Computed values

| Formula | Space group | Case | Functional | Remark | Result |
|---|---|---|---|---|---|
| SnSi₆Ge₇ | #160 | +2% uniaxial deformation along [0001], cell otherwise fixed | GFN1-xTB (tight binding) | - | strain energy 3.874 meV per atom; axial stress under uniaxial loading (tensile positive) 2.547 GPa |
| RuNiCu₂ | #8 | biaxial ε_∥ = +2%, (100) plane | PET-OMat-S (machine-learned potential) | - | strain energy 9.631 meV per atom; mean in-plane stress σ_∥ (positive = tensile) 5.855 GPa |
| Ti₃TaSi₈ | #8 | uniaxial strain ∥ [010]: +2.4% | SevenNet-l3i5 (machine-learned potential) | - | strain energy 3.894 meV per atom; axial stress under uniaxial loading (tensile positive) 3.611 GPa |
| CdSnTe2 | Cmmm | +1.5% shear strain between [010] and [001] | SevenNet-l3i5 (machine-learned potential) | - | strain energy 0.300 meV per atom; τ 0.209 GPa |
| CdZnHg2Te4 | P-42m | +1% uniaxial strain along [001] | LDA | - | strain energy 0.283 meV per atom; axial stress under uniaxial loading (tensile positive) 0.291 GPa |
| Ba₂ZrVS₆ | #164 | biaxial ε_∥ = +0.75%, (112̄0) plane | CHGNet 0.3.0 (machine-learned potential) | - | strain energy 0.428 meV per atom; mean in-plane stress σ_∥ (positive = tensile) 0.350 GPa |
| Zr2Br3Cl5 | P1 | +1% biaxial strain in the (001) plane | PET-MAD-S 1.6+D3(BJ) (machine-learned potential) | - | strain energy 0.488 meV per atom; mean in-plane stress σ_∥ (positive = tensile) 0.262 GPa |
| Nb5C2N3 | R-3m | +3% biaxial strain in the (10-10) plane, other dimensions held | PET-OMAD-S (machine-learned potential) | - | strain energy 36.02 meV per atom; mean in-plane stress σ_∥ (positive = tensile) 16.76 GPa |
| Cd₇ZnS₄Te₄ | #160 | uniaxial strain ∥ [0001]: +1% | Stillinger-Weber (force field) | - | strain energy 0.683 meV per atom; axial stress under uniaxial loading (tensile positive) 0.775 GPa |
| CdZnS₂ | #156 | uniaxial strain ∥ [0001]: -1% | PET-OMAD-S (machine-learned potential) | - | strain energy 0.657 meV per atom; axial stress under uniaxial loading (tensile positive) -0.953 GPa |
| CaMg2Sb2 | P-3m1 | +2.4% biaxial strain in the (10-10) plane, other dimensions held | PBE | - | strain energy 8.992 meV per atom; mean in-plane stress σ_∥ (positive = tensile) 1.997 GPa |
| Fe₂GaO₄ | #74 | biaxial ε_∥ = +0.5%, (100) plane | MACE-MPA-0 (machine-learned potential) | - | strain energy 0.391 meV per atom; mean in-plane stress σ_∥ (positive = tensile) 1.119 GPa |
| SnGeO₄ | #119 | +2.4% uniaxial deformation along [001], cell otherwise fixed | PBE+D3(BJ) | - | strain energy 4.421 meV per atom; axial stress under uniaxial loading (tensile positive) 4.613 GPa |
| InGa3Te2Se2 | P3m1 | -2.4% biaxial strain in the (0001) plane, other dimensions held | SevenNet-0+D3(BJ) (machine-learned potential) | - | strain energy 8.598 meV per atom; mean in-plane stress σ_∥ (positive = tensile) -2.147 GPa |
| InAlO₃ | #194 | biaxial ε_∥ = -2%, (0001) plane | MACE-MPA-0 (machine-learned potential) | - | strain energy 9.343 meV per atom; mean in-plane stress σ_∥ (positive = tensile) -6.910 GPa |
| pre-perovskite PbTiO₃ | - | +2% uniaxial deformation along [001], cell otherwise fixed | PET-MAD-S 1.6 (machine-learned potential) | - | strain energy 3.520 meV per atom; axial stress under uniaxial loading (tensile positive) 3.739 GPa |
| Ga₂AlAs₃ | #44 | biaxial ε_∥ = -0.8%, (001) plane | GFN1-xTB (tight binding) | - | strain energy 0.782 meV per atom; mean in-plane stress σ_∥ (positive = tensile) -0.690 GPa |
| hexagonal WSi₂ | - | biaxial ε_∥ = -2%, (112̄0) plane | PET-MAD-S 1.6 (machine-learned potential) | - | strain energy 17.75 meV per atom; mean in-plane stress σ_∥ (positive = tensile) -11.06 GPa |
| SbNbN2Cl2 | R3m | +2.25% shear strain between [1-100] and [0001] | r²SCAN+rVV10 | - | strain energy 0.349 meV per atom; τ 0.301 GPa |
| CuInC2O6 | R-3 | +2.25% biaxial strain in the (0001) plane, other dimensions held | PBEsol+D3(BJ) | - | strain energy 9.075 meV per atom; mean in-plane stress σ_∥ (positive = tensile) 5.989 GPa |
| GaAl₂PAs₂ | #156 | +1.5% uniaxial deformation along [0001], cell otherwise fixed | PET-MAD-S 1.6 (machine-learned potential) | - | strain energy 2.153 meV per atom; axial stress under uniaxial loading (tensile positive) 2.094 GPa |
| cubic LaTiO₃ | #221 | biaxial ε_∥ = -2.4%, (001) plane | WC | doubtful | strain energy 17.45 meV per atom |
| L10 NiFe | #123 | biaxial ε_∥ = -1%, (001) plane | CHGNet 0.3.0 (machine-learned potential) | - | strain energy 0.540 meV per atom; mean in-plane stress σ_∥ (positive = tensile) -0.809 GPa |
| Pb4SeSTe2 | P4/mmm | +3% shear strain between [001] and [110] | WC | - | strain energy 1.326 meV per atom; τ 0.447 GPa |
| HfTiSi₂ | #11 | biaxial ε_∥ = -1.2%, (001) plane | PET-OMat-S (machine-learned potential) | - | strain energy 3.946 meV per atom; mean in-plane stress σ_∥ (positive = tensile) -3.307 GPa |
| In3GaSe4 | P3m1 | +0.5% biaxial strain in the (11-20) plane | MACE-MPA-0+D3(BJ) (machine-learned potential) | - | strain energy 0.272 meV per atom; mean in-plane stress σ_∥ (positive = tensile) 0.296 GPa |
| LaNdO3 | P3m1 | -0.8% biaxial strain in the (0001) plane | SevenNet-l3i5 (machine-learned potential) | - | strain energy 1.510 meV per atom; mean in-plane stress σ_∥ (positive = tensile) -1.889 GPa |
| B20 MnSi | P213 | -1.5% biaxial strain in the (001) plane | PET-OMat-S (machine-learned potential) | - | strain energy 6.042 meV per atom; mean in-plane stress σ_∥ (positive = tensile) -5.691 GPa |
| Ta2NbN3 | R32 | +0.8% biaxial strain in the (10-10) plane | SevenNet-l3i5 (machine-learned potential) | - | strain energy 3.071 meV per atom; mean in-plane stress σ_∥ (positive = tensile) 5.566 GPa |
| Ni₆GeSi | #123 | biaxial ε_∥ = -1%, (001) plane | PET-OMAD-S (machine-learned potential) | - | strain energy 2.221 meV per atom; mean in-plane stress σ_∥ (positive = tensile) -3.446 GPa |
| CdMgSTe | #160 | biaxial ε_∥ = +2%, (101̄0) plane | PBE | - | strain energy 4.550 meV per atom; mean in-plane stress σ_∥ (positive = tensile) 1.302 GPa |
| hexagonal La2O3 | P-3m1 | -3% biaxial strain in the (0001) plane, other dimensions held | PET-MAD-S 1.6+D3(BJ) (machine-learned potential) | - | strain energy 32.87 meV per atom; mean in-plane stress σ_∥ (positive = tensile) -11.71 GPa |